First-principles data

## Sn4PbTe5 in I4/mmm
r²SCAN results
ρ: 6.675 g/cm3
mean nearest-neighbor separation: 3.173 Å
lattice parameter a: 4.530 Å
lattice constant c: 32.01 Å
Pb-site bond length averaged over the 6 nearest neighbours: 3.221 Å

## CoCuIn in I4mm, no. 107, pressurized to 8 GPa
r²SCAN results
density of states N(E) averaged over approximately E_F ± 0.2 eV: 0.474 states/eV per atom
avg. Fermi velocity v_F: 3.992 10⁵ m/s

## AgSbSe2 in R-3m
PBEsol results
avg. Fermi velocity v_F: 4.849 10⁵ m/s

## MgIn2S4 in P63mc, +1% uniaxial strain along [1-100]
r2SCAN+D3(BJ) results
strain averaged over the two transverse directions: -0.403 %